compound & space group & system & method & remark & result \\
\hline
Ge$_2$Si$_3$Ti$_5$ & #10 & pressurized to 4.5 GPa & DFT-PBEsol & - & volume 14 Å³ per atom \\
MnPt$_6$Rh$_2$ & #12 & - & SevenNet-0 (machine-learned potential) & not the ground state & lowest optical phonon at the zone centre (negative if imaginary) 58.21 cm⁻¹ \\
Ac$_2$MgO$_4$ & #139 & - & DFT-PBEsol & - & volume 14 Å³ per atom \\
InIrO$_6$Sr$_2$ & #12 & - & r2SCAN-L & - & density of states within about 0.2 eV of the Fermi level 0.454 states/eV per atom; spin polarisation near the Fermi level -97.31 %; largest spin moment on one atom 1.051 μB \\